Relaxed structures from a DFT study of Al(CH3)F2 adsorbed on Al-terminated Ni2Al3(10-11)

They can include metastable forms and reference structures, such as a clean host or a free molecule. Learned potentials proposed many of the starting structures, and made any amorphous part.

A slab (Al61CF2H3Ni30), relaxed in rev-vdW-DF2 with the first 50 atoms held:
97
Lattice="11.7163 0 0 -5.5533 10.3166 0 0 0 27.5" pbc="T T F"
Al 5.361 1.13 6
Al 1.908 3.193 6
Al -1.546 5.256 6
Al 6.716 7.32 6
Al 3.262 9.383 6
Al 2.685 0.572 6.108
Al 8.154 1.882 6.054
Al -0.769 2.635 6.108
Al 4.7 3.946 6.054
Al 7.493 4.698 6.108
Al 1.246 6.009 6.054
Al 4.039 6.762 6.108
Al -2.208 8.072 6.054
Al 0.585 8.825 6.108
Al 6.055 10.136 6.054
Ni 9.837 0.777 7.418
Ni 6.383 2.841 7.418
Ni 2.929 4.904 7.418
Ni -0.524 6.967 7.418
Ni -3.978 9.031 7.418
Ni 7.162 0.221 7.528
Ni 3.708 2.284 7.528
Ni 0.254 4.348 7.528
Ni -3.2 6.411 7.528
Ni 5.063 8.474 7.528
Al 2.598 0.427 8.839
Al -0.856 2.49 8.839
Al 7.407 4.553 8.839
Al 3.953 6.617 8.839
Al 0.499 8.68 8.839
Al 5.391 1.179 8.892
Al 8.184 1.932 8.946
Al 1.937 3.243 8.892
Al 4.73 3.995 8.946
Al -1.517 5.306 8.892
Al 1.276 6.059 8.946
Al 6.746 7.369 8.892
Al -2.178 8.122 8.946
Al 3.292 9.433 8.892
Al 6.085 10.185 8.946
Ni 7.074 0.074 10.257
Ni 3.62 2.138 10.257
Ni 0.166 4.201 10.257
Ni -3.287 6.264 10.257
Ni 4.975 8.328 10.257
Ni 0.945 1.582 10.366
Ni 9.207 3.645 10.366
Ni 5.753 5.708 10.366
Ni 2.299 7.771 10.366
Ni -1.155 9.835 10.366
Al 4.647 3.86 11.638
Al 1.195 5.935 11.648
Al -2.255 7.981 11.627
Al 5.998 10.052 11.648
Al 2.615 0.452 11.704
Al 5.416 1.235 11.735
Al 8.106 1.788 11.671
Al -0.851 2.497 11.713
Al 7.416 4.563 11.698
Al 3.963 6.642 11.714
Al 1.957 3.287 11.762
Al -1.494 5.34 11.771
Al 6.771 7.409 11.765
Al 0.532 8.728 11.753
Al 3.322 9.476 11.779
Ni 0.86 1.409 13.17
Ni 9.106 3.477 13.198
Ni 5.646 5.523 13.169
Ni 2.195 7.607 13.24
Ni -3.93 9.114 13.249
Ni -1.271 9.637 13.152
Ni 9.855 0.854 13.326
Ni 6.452 2.918 13.269
Ni 2.977 4.97 13.258
Ni -0.484 7.038 13.258
Al 5.36 1.083 14.399
Al 4.56 3.665 14.412
Al 7.536 4.812 14.441
Al 1.092 5.736 14.427
Al -2.393 7.787 14.404
Al 5.943 9.933 14.427
Al 2.741 0.612 14.461
Al -0.709 2.691 14.461
Al 1.922 3.155 14.464
Al -1.545 5.231 14.477
Al 4.067 6.755 14.466
Al 6.643 7.342 14.468
Al 3.325 9.32 14.537
Al 8.061 1.767 14.556
Al 0.535 8.822 14.561
F 7.856 1.568 16.399
F 3.103 9.418 16.444
Al 1.488 10.228 16.681
C 0.869 10.204 18.53
H 5.524 0.51 18.658
H 0.612 9.185 18.854
H 7.201 0.275 19.206

A slab (Al61CF2H3Ni30), relaxed in rev-vdW-DF2 with the first 50 atoms held:
97
Lattice="11.7163 0 0 -5.5533 10.3166 0 0 0 27.5" pbc="T T F"
Al 5.361 1.13 6
Al 1.908 3.193 6
Al -1.546 5.256 6
Al 6.716 7.32 6
Al 3.262 9.383 6
Al 2.685 0.572 6.108
Al 8.154 1.882 6.054
Al -0.769 2.635 6.108
Al 4.7 3.946 6.054
Al 7.493 4.698 6.108
Al 1.246 6.009 6.054
Al 4.039 6.762 6.108
Al -2.208 8.072 6.054
Al 0.585 8.825 6.108
Al 6.055 10.136 6.054
Ni 9.837 0.777 7.418
Ni 6.383 2.841 7.418
Ni 2.929 4.904 7.418
Ni -0.524 6.967 7.418
Ni -3.978 9.031 7.418
Ni 7.162 0.221 7.528
Ni 3.708 2.284 7.528
Ni 0.254 4.348 7.528
Ni -3.2 6.411 7.528
Ni 5.063 8.474 7.528
Al 2.598 0.427 8.839
Al -0.856 2.49 8.839
Al 7.407 4.553 8.839
Al 3.953 6.617 8.839
Al 0.499 8.68 8.839
Al 5.391 1.179 8.892
Al 8.184 1.932 8.946
Al 1.937 3.243 8.892
Al 4.73 3.995 8.946
Al -1.517 5.306 8.892
Al 1.276 6.059 8.946
Al 6.746 7.369 8.892
Al -2.178 8.122 8.946
Al 3.292 9.433 8.892
Al 6.085 10.185 8.946
Ni 7.074 0.074 10.257
Ni 3.62 2.138 10.257
Ni 0.166 4.201 10.257
Ni -3.287 6.264 10.257
Ni 4.975 8.328 10.257
Ni 0.945 1.582 10.366
Ni 9.207 3.645 10.366
Ni 5.753 5.708 10.366
Ni 2.299 7.771 10.366
Ni -1.155 9.835 10.366
Al 1.214 5.924 11.642
Al -2.258 7.987 11.631
Al 5.995 10.067 11.642
Al 2.616 0.46 11.715
Al 5.426 1.239 11.708
Al 8.092 1.795 11.687
Al -0.847 2.513 11.72
Al 4.653 3.85 11.687
Al 3.968 6.635 11.72
Al 0.519 8.712 11.715
Al 1.962 3.29 11.772
Al 7.429 4.591 11.753
Al -1.476 5.345 11.752
Al 6.76 7.424 11.752
Al 3.321 9.477 11.772
Ni 0.843 1.398 13.194
Ni 6.433 2.923 13.243
Ni 9.11 3.471 13.19
Ni 5.647 5.54 13.19
Ni 2.186 7.595 13.194
Ni -1.281 9.622 13.179
Ni 9.835 0.897 13.329
Ni 3.036 4.959 13.329
Ni -0.449 7.048 13.251
Ni -3.943 9.135 13.251
Al 5.348 1.107 14.336
Al -1.516 5.232 14.439
Al 1.109 5.711 14.406
Al 6.68 7.335 14.439
Al -2.405 7.741 14.379
Al 5.858 9.873 14.406
Al 2.729 0.602 14.48
Al -0.692 2.717 14.462
Al 1.992 3.131 14.465
Al 4.075 6.869 14.462
Al 0.591 8.878 14.48
Al 3.167 9.427 14.465
Al 8.009 1.787 14.649
Al 4.685 3.772 14.649
Al 7.562 4.814 14.561
F 7.743 2.168 16.463
F 5.147 3.718 16.463
Al 6.986 3.848 16.841
C 7.107 4.048 18.78
H 8.154 4.098 19.114
H 6.604 4.966 19.123
H 6.633 3.196 19.293

A slab (Al61CF2H3Ni30), relaxed in rev-vdW-DF2 with the first 50 atoms held:
97
Lattice="11.7163 0 0 -5.5533 10.3166 0 0 0 27.5" pbc="T T F"
Al 5.361 1.13 6
Al 1.908 3.193 6
Al -1.546 5.256 6
Al 6.716 7.32 6
Al 3.262 9.383 6
Al 2.685 0.572 6.108
Al 8.154 1.882 6.054
Al -0.769 2.635 6.108
Al 4.7 3.946 6.054
Al 7.493 4.698 6.108
Al 1.246 6.009 6.054
Al 4.039 6.762 6.108
Al -2.208 8.072 6.054
Al 0.585 8.825 6.108
Al 6.055 10.136 6.054
Ni 9.837 0.777 7.418
Ni 6.383 2.841 7.418
Ni 2.929 4.904 7.418
Ni -0.524 6.967 7.418
Ni -3.978 9.031 7.418
Ni 7.162 0.221 7.528
Ni 3.708 2.284 7.528
Ni 0.254 4.348 7.528
Ni -3.2 6.411 7.528
Ni 5.063 8.474 7.528
Al 2.598 0.427 8.839
Al -0.856 2.49 8.839
Al 7.407 4.553 8.839
Al 3.953 6.617 8.839
Al 0.499 8.68 8.839
Al 5.391 1.179 8.892
Al 8.184 1.932 8.946
Al 1.937 3.243 8.892
Al 4.73 3.995 8.946
Al -1.517 5.306 8.892
Al 1.276 6.059 8.946
Al 6.746 7.369 8.892
Al -2.178 8.122 8.946
Al 3.292 9.433 8.892
Al 6.085 10.185 8.946
Ni 7.074 0.074 10.257
Ni 3.62 2.138 10.257
Ni 0.166 4.201 10.257
Ni -3.287 6.264 10.257
Ni 4.975 8.328 10.257
Ni 0.945 1.582 10.366
Ni 9.207 3.645 10.366
Ni 5.753 5.708 10.366
Ni 2.299 7.771 10.366
Ni -1.155 9.835 10.366
Al 8.112 1.798 11.629
Al 4.646 3.858 11.646
Al -2.255 8.008 11.627
Al 6 10.045 11.639
Al 2.641 0.466 11.732
Al 5.426 1.227 11.748
Al -0.844 2.523 11.715
Al 1.966 3.287 11.741
Al 7.42 4.56 11.694
Al 1.19 5.926 11.688
Al 3.961 6.657 11.726
Al 0.497 8.675 11.743
Al -1.498 5.369 11.777
Al 6.769 7.403 11.756
Al 3.317 9.475 11.754
Ni 0.858 1.399 13.138
Ni 9.073 3.401 13.226
Ni 2.98 4.964 13.245
Ni 5.651 5.544 13.151
Ni 2.176 7.586 13.24
Ni -3.956 9.112 13.215
Ni -1.263 9.629 13.234
Ni 9.899 0.864 13.256
Ni 6.439 2.946 13.263
Ni -0.437 7.057 13.533
Al -2.538 7.663 14.316
Al 5.196 1.227 14.419
Al 7.878 1.423 14.354
Al 1.984 3.092 14.42
Al 7.559 4.858 14.418
Al -1.532 5.119 14.432
Al 3.418 9.291 14.428
Al 2.66 0.53 14.523
Al -0.673 2.67 14.468
Al 4.596 3.786 14.451
Al 4.035 6.732 14.503
Al 6.572 7.367 14.454
Al 0.758 9.124 14.473
Al 5.964 9.972 14.453
Al 1.198 5.655 14.556
Al -0.434 7.149 16.206
F 0.464 8.712 16.284
F 1.056 6.11 16.381
H -2.409 7.766 17.746
C -1.576 7.046 17.788
H -2.014 6.045 17.913
H -0.978 7.278 18.685

A slab (Al61CF2H3Ni30), relaxed in rev-vdW-DF2 with the first 50 atoms held:
97
Lattice="11.7163 0 0 -5.5533 10.3166 0 0 0 27.5" pbc="T T F"
Al 5.361 1.13 6
Al 1.908 3.193 6
Al -1.546 5.256 6
Al 6.716 7.32 6
Al 3.262 9.383 6
Al 2.685 0.572 6.108
Al 8.154 1.882 6.054
Al -0.769 2.635 6.108
Al 4.7 3.946 6.054
Al 7.493 4.698 6.108
Al 1.246 6.009 6.054
Al 4.039 6.762 6.108
Al -2.208 8.072 6.054
Al 0.585 8.825 6.108
Al 6.055 10.136 6.054
Ni 9.837 0.777 7.418
Ni 6.383 2.841 7.418
Ni 2.929 4.904 7.418
Ni -0.524 6.967 7.418
Ni -3.978 9.031 7.418
Ni 7.162 0.221 7.528
Ni 3.708 2.284 7.528
Ni 0.254 4.348 7.528
Ni -3.2 6.411 7.528
Ni 5.063 8.474 7.528
Al 2.598 0.427 8.839
Al -0.856 2.49 8.839
Al 7.407 4.553 8.839
Al 3.953 6.617 8.839
Al 0.499 8.68 8.839
Al 5.391 1.179 8.892
Al 8.184 1.932 8.946
Al 1.937 3.243 8.892
Al 4.73 3.995 8.946
Al -1.517 5.306 8.892
Al 1.276 6.059 8.946
Al 6.746 7.369 8.892
Al -2.178 8.122 8.946
Al 3.292 9.433 8.892
Al 6.085 10.185 8.946
Ni 7.074 0.074 10.257
Ni 3.62 2.138 10.257
Ni 0.166 4.201 10.257
Ni -3.287 6.264 10.257
Ni 4.975 8.328 10.257
Ni 0.945 1.582 10.366
Ni 9.207 3.645 10.366
Ni 5.753 5.708 10.366
Ni 2.299 7.771 10.366
Ni -1.155 9.835 10.366
Al 8.132 1.798 11.646
Al 4.665 3.853 11.647
Al 1.184 5.943 11.642
Al -2.268 8.009 11.649
Al -0.841 2.517 11.735
Al 1.97 3.317 11.694
Al 7.439 4.571 11.716
Al 3.969 6.651 11.703
Al 6.779 7.411 11.743
Al 0.501 8.709 11.718
Al 6.002 10.042 11.659
Al 2.634 0.498 11.793
Al 5.445 1.216 11.753
Al -1.504 5.361 11.766
Al 3.312 9.476 11.763
Ni 0.816 1.386 13.168
Ni 6.451 2.923 13.248
Ni 3.004 5.011 13.228
Ni 5.656 5.521 13.177
Ni 2.171 7.572 13.21
Ni -3.955 9.109 13.249
Ni 9.906 0.84 13.29
Ni 9.121 3.432 13.273
Ni -0.476 7.058 13.271
Ni -1.291 9.668 13.251
Al 2.014 3.127 14.321
Al 5.257 1.174 14.438
Al 7.955 1.55 14.4
Al 4.583 3.732 14.439
Al 1.072 5.658 14.402
Al 6.721 7.28 14.416
Al -2.378 7.809 14.426
Al 3.248 9.346 14.448
Al 7.538 4.753 14.469
Al -1.546 5.238 14.459
Al 4.1 6.848 14.451
Al 0.625 8.933 14.453
Al 5.895 9.839 14.546
Al -0.691 2.648 14.565
Al 2.613 0.522 14.716
F -0.265 2.295 16.35
F 6.077 10.058 16.395
Al 1.096 1.083 16.81
C 1.314 1.295 18.738
H 1.804 2.251 18.981
H 1.938 0.494 19.162
H 0.34 1.277 19.251

A slab (Al61CF2H3Ni30), relaxed in rev-vdW-DF2 with the first 50 atoms held:
97
Lattice="11.7163 0 0 -5.5533 10.3166 0 0 0 27.5" pbc="T T F"
Al 5.361 1.13 6
Al 1.908 3.193 6
Al -1.546 5.256 6
Al 6.716 7.32 6
Al 3.262 9.383 6
Al 2.685 0.572 6.108
Al 8.154 1.882 6.054
Al -0.769 2.635 6.108
Al 4.7 3.946 6.054
Al 7.493 4.698 6.108
Al 1.246 6.009 6.054
Al 4.039 6.762 6.108
Al -2.208 8.072 6.054
Al 0.585 8.825 6.108
Al 6.055 10.136 6.054
Ni 9.837 0.777 7.418
Ni 6.383 2.841 7.418
Ni 2.929 4.904 7.418
Ni -0.524 6.967 7.418
Ni -3.978 9.031 7.418
Ni 7.162 0.221 7.528
Ni 3.708 2.284 7.528
Ni 0.254 4.348 7.528
Ni -3.2 6.411 7.528
Ni 5.063 8.474 7.528
Al 2.598 0.427 8.839
Al -0.856 2.49 8.839
Al 7.407 4.553 8.839
Al 3.953 6.617 8.839
Al 0.499 8.68 8.839
Al 5.391 1.179 8.892
Al 8.184 1.932 8.946
Al 1.937 3.243 8.892
Al 4.73 3.995 8.946
Al -1.517 5.306 8.892
Al 1.276 6.059 8.946
Al 6.746 7.369 8.892
Al -2.178 8.122 8.946
Al 3.292 9.433 8.892
Al 6.085 10.185 8.946
Ni 7.074 0.074 10.257
Ni 3.62 2.138 10.257
Ni 0.166 4.201 10.257
Ni -3.287 6.264 10.257
Ni 4.975 8.328 10.257
Ni 0.945 1.582 10.366
Ni 9.207 3.645 10.366
Ni 5.753 5.708 10.366
Ni 2.299 7.771 10.366
Ni -1.155 9.835 10.366
Al 8.1 1.809 11.634
Al 4.651 3.864 11.609
Al 1.207 5.927 11.634
Al -2.257 7.989 11.64
Al 6.005 10.052 11.641
Al 2.609 0.444 11.706
Al -0.859 2.512 11.708
Al 7.434 4.589 11.741
Al 3.971 6.658 11.741
Al 0.519 8.687 11.708
Al 5.412 1.21 11.767
Al 1.954 3.276 11.767
Al -1.476 5.342 11.761
Al 6.771 7.411 11.783
Al 3.304 9.486 11.761
Ni 9.891 0.861 13.247
Ni 0.826 1.409 13.191
Ni 6.427 2.894 13.238
Ni 2.956 4.968 13.238
Ni 5.637 5.513 13.165
Ni -0.476 7.054 13.247
Ni -3.922 9.124 13.246
Ni -1.25 9.648 13.191
Ni 9.048 3.45 13.27
Ni 2.203 7.539 13.27
Al 4.498 3.607 14.322
Al 7.964 1.515 14.387
Al -0.737 2.742 14.449
Al -1.675 5.293 14.444
Al 1.014 5.667 14.387
Al -2.352 7.844 14.431
Al 0.665 8.904 14.449
Al 3.355 9.288 14.444
Al 5.922 9.9 14.431
Al 2.718 0.628 14.461
Al 5.344 1.094 14.477
Al 1.884 3.16 14.477
Al 6.73 7.343 14.5
Al 7.39 4.658 14.597
Al 4.053 6.652 14.597
F 6.82 4.669 16.397
F 4.333 6.156 16.397
Al 6.148 6.369 16.794
C 6.298 6.619 18.724
H 7.349 6.629 19.048
H 5.841 7.567 19.044
H 5.789 5.803 19.261
